DFT results

crystal & case & method & remark & result \\
\hline
hydroxylated (0001) surface of α-Al$_{2}$O$_{3}$ with a bridging OH density of 15.3 nm⁻² & F atom (bonded to Hf) of intact adsorbed HfF4, 0.73 nm⁻² coverage & HSE06 ΔSCF on r2SCAN+rVV10 geometries & its lab check passed, but had no case like this & F 1s BE (vs. E$_{vac}$ of the adsorbate-free surface, one-point calibration to experiment) 687.42 eV \\
HfO$_{2}$/GaAs(110) & O atom (bonded to 3 Hf at 2.06 to 2.10 Å; 4.2 Å into the amorphous HfO2 from the interface) in a stack & PBEsol ΔSCF on HSE06 geometries & atoms' shifts narrowly missed their lab check; one small model of the interface & ΔBE(O 1s) vs. the amorphous HfO$_{2}$ interior mean 0.35 eV; O 1s BE shift due to initial-state effects, relative to the average BE inside the a-HfO$_{2}$ layer 0.32 eV; final-state contribution to the O 1s core-level shift relative to the mean line inside the amorphous HfO$_{2}$ 0.03 eV \\
dangling bond of Si3≡Si• type near the Si(001)/Al$_{2}$O$_{3}$ interface & depth 0.6 Å in the Si, lower (001) face against Al$_{2}$O$_{3}$, interface 2 & HSE06 & one site in one model; this method failed its lab check & defect level for the vertical transition from charge 0 to -1, measured from the silicon valence band edge 1.15 eV; structural relaxation energy after vertical charging, q = 0 to q = -1 0.39 eV; defect level for the vertical transition from charge -1 to 0, measured from the silicon valence band edge 0.27 eV; structural relaxation energy after vertical charging, q = -1 to q = 0 0.49 eV; configuration coordinate displacement ΔQ for the 0/-1 transition 3.2 amu^½ Å \\
polar orthorhombic ZrO$_{2}$ (space group Pca2_1) with 6.25% of the cations replaced by Y and 6.25% by Ta & 0 GPa, Zr$_{28}$Y$_{2}$Ta$_{2}$O$_{64}$ quasirandom supercell, single configuration & LDA & - & ε$_{r}$^S (static, mean) 24.8; long-axis (a) static dielectric constant, strain-clamped 21.5; static dielectric constant along b at fixed strain 27.2; static k value along the polar c axis at fixed strain 25.7 \\